First-principles data

Formula	Symmetry	Case	Functional	Result
trigonal Ag2Mg3Pt	P-3m1	-	r²SCAN	magnetic moment per atom 0.0 μ_B/atom
MnV2O4	Fd-3m	element: V	PBEsol+U+V (U and V by linear response)	largest atomic magnetic moment from PBEsol+U+V 4.00 Bohr magnetons
orthorhombic Gd5O12Y3	I212121	-	HSE06	theoretical electronic band gap 5.3 eV
orthorhombic barium digermanide	-	temperature: 900, doping: 20	r²SCAN	Nv*K* for holes (p = 10²⁰ cm⁻³, T = 900 K) 0.8; power factor S²σ at optimal hole doping at 900 K for a relaxation time of 10 fs 18.6 μW/(cm K²); best-axis power factor S²σ at optimal hole doping at 900 K for a relaxation time of 10 fs 41.1 μW/(cm K²); best-to-worst-axis S²σ ratio at 900 K, at the hole concentration that maximizes the best-axis S²σ 7.1; dual-sign Seebeck coefficient at 900 K 135 uV/K
GaAl2N3	Cmc21	-	AFQMC on cohesion (against r2SCAN)	cohesive energy correction ΔE_coh from AFQMC 0.06 eV atom⁻¹
Sr3AlAs3	Cmce	-	HSE06	theoretical electronic band gap 1.6 eV
monoclinic Ba4C4F2MgN8	P21/c	-	r²SCAN	density 4.47 g/cm^3; energy above the convex hull of competing phases -26 meV per atom; cohesive energy 5.67 eV atom⁻¹
CPbZr2 MAX phase	-	-	r²SCAN	formation enthalpy -0.8 eV atom⁻¹
orthorhombic Ag2GeS2Se	Cmc21	-	the RPA on the volume (on r2SCAN's orbitals)	volume in the random-phase approximation 23.29 A^3/atom
MgCu4Sn-type LaMgNi4(111) surface	-	-	r²SCAN	surface energy σ 1.5 J m-2
monoclinic MnNiSi2(100) surface	P21	-	r²SCAN	work function φ 4.8 eV
monoclinic O4ReSr	P21/c	-	r²SCAN	density 6.49 g/cm^3; cohesive energy 5.80 eV atom⁻¹